Simulation summary

With B2GP-PLYP-D3(BJ)//ωB97X-D3(BJ), we obtain for the gas-phase dissociative electron attachment e⁻ + C4F10 → n-C3F7⁻ + CF3 (parent molecule: decafluorobutane) (remark: not checked against measurements) a thermochemical reaction threshold ΔE(0 K) of 1.82 eV.
With LAK with a full core hole on r2SCAN geometries, we obtain for an O atom (neighbours Ga at 1.80 Å (which has 3 O), Zn at 2.20 Å (5 O), In at 2.22 Å (5 O), In at 2.40 Å (6 O); 2.51 Å from the defect) at an O vacancy (charge +2; the missing O was bonded to 2 In, 1 Ga and 1 Zn; nearest metals Ga at 2.2 Å, In at 2.3 Å, In at 2.6 Å, Zn at 3.7 Å and Zn at 3.7 Å) in low-density amorphous InGaZnO4 (5.53 g/cm³) (1 eV broadening, energy scale calibrated to ZnO's measured peak) (remark: such values missed their lab check; a learned potential made the glass; includes a lasting rearrangement of the glass) a X-ray absorption onset E_onset at the O K edge (0.25 Mb criterion) of 530.85 eV, a centroid energy of the O K-edge absorption spectrum between 528 and 548 eV of 537.92 eV, a position of the 1st of 2 absorption peaks at the O K edge of 532.6 eV and an energy of the 2nd of 2 peaks in the O K-edge XANES of 537.8 eV.
Calculations on the gas-phase release of a singly charged hydrogen cation from AsH2Cl⁺ to form AsHCl with ωB97M-V//ωB97X-D3(BJ) (remark: not checked against measurements) yield a ΔE of dissociation at 0 K of 6.54 eV.
Calculations on H2 adsorbed on a full inhibitor layer of acetylacetone (enol) (bound by Hacac + OH* → C5H7O2* + H2O; 3.1 per nm²) on a-Ta2O5 with a surface OH coverage of 4.7 per nm² (1.27 nm² cell) with ωB97M-V//r2SCAN+rVV10 (remark: r2SCAN+rVV10 missed its lab check on layers' densities and losses; one patch of a glass that a learned potential made; the slab has a lower form) yield an adsorption energy for molecular (undissociated) adsorption, negative if favourable of -0.11 eV.
With PBE0-D3(BJ), we obtain for the gas-phase reaction Ru(EtCp)Me(CO)2 → RuMe(CO)2 + EtCp (remark: not checked against measurements) a DH_298 (bond dissociation enthalpy) of 400.8 kJ/mol and a ΔS_rxn at 298 K and 1 bar of 230 J/(mol K).
With rev-vdW-DF2//r2SCAN+rVV10, we obtain for the reaction BuPO3H2 → O2P(OH)Bu* + H* (by O-H scission, opening one of the surface's Si-O bonds; BuPO3H2 = butylphosphonic acid) on a-SiO2 with a surface OH coverage of 4.1 per nm² (1.45 nm² cell) (remark: r2SCAN+rVV10 missed its lab check on barriers; an unconfirmed saddle; one patch of a glass that a learned potential made; the slab has a lower form) a reaction barrier from the adsorbed state of 0.49 eV and a transition-state energy referenced to the reactants at infinite separation of -1.03 eV.
With DFT-r2SCAN, we obtain for 4H-SiC (P63mc) with a substitutional In concentration of 1.3×10²¹/cm³ (2.78% of C lattice sites) (periodic array of neutral dopants, site beside 4 Si (hexagonal), at the undoped r2SCAN lattice, site symmetry 3m, no spin-orbit coupling) (remark: not checked against measurements; another form is close in energy, and other methods may prefer it; one dopant per cell can't show mixed charge states) a free carriers per dopant in the host bands of 0.00.
Calculations on a C atom (bonded to 2 H, N and C; one of 4 alike) of gaseous tetrakis(ethylmethylamido)tin (Sn(NEtMe)4) (isolated molecule) with HSE06 ΔSCF on r2SCAN+rVV10 geometries yield a C 1s BE (vs. E_vac, one-point calibration to experiment) of 290.83 eV and a ΔBE(C 1s) vs. gas-phase CH4 (reference C bonded to 4 H) of -0.01 eV.
Calculations on a surface O atom (bonded to 3 Al, and to Al of the adsorbate; level with the adsorbate-free surface's top heavy atom; one of 3 alike) beside reacted AlHMe2 (split into CH3Al (on O), H (on Al) and CH3 (on Al)) on bare α-Al2O3(0001) (coverage 0.73 per nm²) with PBEsol ΔSCF on r2SCAN+rVV10 geometries (remark: its lab check passed, but had no case like this; other products may be lower) yield an O 1s BE (vs. E_vac of the adsorbate-free surface, one-point calibration to experiment) of 536.23 eV and a ΔEB(O 1s) relative to the substrate line of 0.76 eV.
With r2SCAN + Boltzmann transport with a constant relaxation time, we obtain for SrPdSi [P213] (r2SCAN structure) (remark: this method missed its lab check on Hall coefficients for a constant mean free path) a normal Hall coefficient at 295 K (low field, negative for n-type conduction) of 13.0 ×10⁻¹⁰ m³/C.
Calculations on a 5-layer stack of GaSe in AbbA BccB AbbA BccB AbbA stacking (sites lettered from the bottom, anions in capitals) with r2SCAN+rVV10 (remark: not checked against measurements) yield a highest valence-band energy minus the top-side vacuum energy, at 0.04 of the way from the Γ point to the K point of -5.427 eV, a VBM weight on layer 1 from the bottom of 9 %, a VBM weight on layer 2 from the bottom of 25 %, a VBM weight on layer 3 from the bottom of 33 %, a VBM weight on layer 4 from the bottom of 25 % and a VBM weight on layer 5 from the bottom of 9 %.
With transition-state theory on rev-vdW-DF2//r2SCAN+rVV10, we obtain for the reaction MoOCl4 → MoOCl3* + Cl* at a full inhibitor layer of aniline (bound by aniline → C6H6N* + ½ H2; 4.5 per nm²), less one molecule per cell, on bare TiN(100) (1.78 nm² cell, gas at 10 Pa) (remark: not checked against measurements; with estimated vibrations) an Arrhenius activation energy of the surface reaction starting from the adsorbed state at 400 °C of 0.81 eV, a log10 of the rate constant from the adsorbed state in s⁻¹ at 400 °C of 7.2, a decadic logarithm of the reverse reaction rate constant, k in s⁻¹, at 400 °C of 11.5 and a log10 of the forward turnover frequency in s⁻¹ at 400 °C, neglecting the reverse reaction of 4.1.
Calculations on the reaction O-H* + Ru(PhEt)(Et-chd) → O-Ru(PhEt)(Et-chd·H)* (Ru(PhEt)(Et-chd) = (1-ethyl-1,4-cyclohexadiene)(ethylbenzene)ruthenium) on β-Si3N4(0001) with 6.0 OH and 6.0 NH per nm² (1.50 nm² cell, gas at 10 Pa) with transition-state theory on HSE06-D3(BJ)//r2SCAN+rVV10 (remark: r2SCAN+rVV10 missed its lab check on sticking probabilities; a lower path may exist; the slab has a lower form) yield an Arrhenius activation energy of the surface reaction starting from the adsorbed state at 250 °C of 1.12 eV, a log10 of the rate constant from the adsorbed state in s⁻¹ at 250 °C of 1.3, a decadic logarithm of the reverse reaction rate constant, k in s⁻¹, at 250 °C of 9.7 and a log10 of the forward turnover frequency in s⁻¹ at 250 °C, neglecting the reverse reaction of -4.9.
With r2SCAN ΔSCF on r2SCAN+rVV10 geometries, we obtain for a C atom (in C6H19N2Si, which has no bond to the surface; bonded to 3 H and Si; C-Si 1.84 Å) of reacted SiMe2(NMe2)2 (turned into C6H19N2Si (with H from the slab, with no bond to the surface)) on Ru(0001), with a full layer of H in fcc hollows (coverage 0.99 per nm²) (remark: not checked against measurements; other products may be lower) an initial-state part of the C 1s shift (relative to C bonded to 3 H and Si in gaseous SiMe2(NMe2)2, after adding the adsorbate-free surface's work function) of 2.46 eV.
With RPBE on r2SCAN+rVV10 geometries, we obtain for lone Co atom on a substrate-free pristine 1H-WS2 single layer (remark: not checked against measurements) an activation energy for penetration of the sheet from the site where it lands of 3.36 eV.
With r2SCAN+rVV10 with PBEsol's Born charges and ε∞, we obtain for the perovskite modification of RbTaO3 (stress-free, space group Amm2, pseudocubic axes a ≤ b ≤ c, single domain at 0 K and fixed strain) (remark: this method missed its lab check; a very soft mode makes the permittivity uncertain along one axis; functionals disagree over twofold along one direction; functionals disagree on whether it's polar; the cell is polar, so this may be a frozen ferroelectric's response; one mode may be slightly unstable; the soft mode is very sensitive to the pseudopotentials) a smallest eigenvalue of the static dielectric tensor of 60.0, a middle principal value of the diagonalised static permittivity tensor of 95.4 and a maximum principal static relative permittivity of 5980.
With r2SCAN+rVV10, we obtain for AP-stacked bilayer HfS2 along the sliding path from AbC AcB to AbC BaC (under a vertical pressure of 8 GPa, sites lettered from the bottom, anions in capitals) (remark: not checked against measurements) a shear DW energy (FK model) of 1.459 eV/nm, a FK-model line energy of a tensile stacking boundary of 2.274 eV/nm and a Frenkel–Kontorova width of a tensile-type domain wall of 3.61 nm.
Calculations on interstitial cobalt (Co_i) in monoclinic HfO2 [P2_1/c, #14] (in its lowest form at each charge) with DFT-r2SCAN (remark: the supercell may bias an open shell's anisotropy; not checked against measurements) yield a strain derivative of the defect formation energy, dE_f/dε, for biaxial tension in the (001) plane, q = +1, EF at the VBM of -78 meV/% and a slope of defect formation energy vs. tensile strain, uniaxial stress along [100], charge +1, Fermi level at the valence band edge of -28 meV/%.
With r2SCAN+rVV10, we obtain for Mo/Ti(0001) (single adatom, 1.5% biaxial compression) (remark: this method missed its lab check on metal adatoms; functionals disagree on its spin) an adatom adsorption energy, E_ads = E(slab+atom) − E(slab) − E(atom) of -4.146 eV.
Calculations on Si dangling bond back-bonded to one Ge, one O and one Si near the interface of HfO2/SiO2 on Si0.5Ge0.5(001) pseudomorphically strained to Si (0.4 Å into the Si0.5Ge0.5 from interface 4, the lower (001) face of Si0.5Ge0.5 against SiO2, total charge 0, reaction: Si• + H2 → Si-H + H) with HISS (remark: one path at one site in one model; the released atom ends up bonded, not free; the same calculation in HSE06 missed its lab check) yield an energy change from the isolated neutral dangling bond and gaseous H2 to the initial state of -0.15 eV, a TS energy referenced to the separated reactants, neutral dangling bond and gas-phase H2 of 0.84 eV and a reaction energy ΔEr with non-interacting reactants and non-interacting products of 0.81 eV.
Calculations on the reaction H* + H* → H2(g) (recombinative desorption) at the two atoms of one dimer (Si-H and Si-H) on otherwise clean Ge(001)-(2×1) with a Si top layer (2.56 nm² cell) with HSE06-D3(BJ)//r2SCAN+rVV10 (remark: not checked against measurements) yield a reaction energy with products at infinite separation of 2.05 eV, a ΔE(ads. products), pre-desorption reaction energy of 1.97 eV and a desorption energy of the gas-phase product of 0.08 eV.
Calculations on electron-impact dissociative attachment of AsHI gas forming AsH and I⁻ with B2GP-PLYP-D3(BJ)//ωB97X-D3(BJ) (remark: not checked against measurements) yield a thermochemical reaction threshold ΔE(0 K) of -0.87 eV.
With ωB97M-V//r2SCAN+rVV10, we obtain for pyridine adsorbed on bare bixbyite In2O3(111) (coverage 0.56 per nm², intact) an electronic adsorption energy ΔE_ads, exothermic negative of -1.42 eV.
Calculations on Ta3/W(110) (lowest form found, unreacted with the surface) with RPBE (remark: the same calculation in r2SCAN+rVV10 missed its lab check) yield an energy gain per atom on clustering of isolated adatoms (positive if clustering is favorable) of 0.36 eV, an energy cost of splitting off one atom as an isolated adatom of 0.71 eV, an E_f/atom, referenced to the bulk metal of 0.43 eV and an Eb/n relative to isolated gas-phase atoms (positive = bound) of 7.05 eV.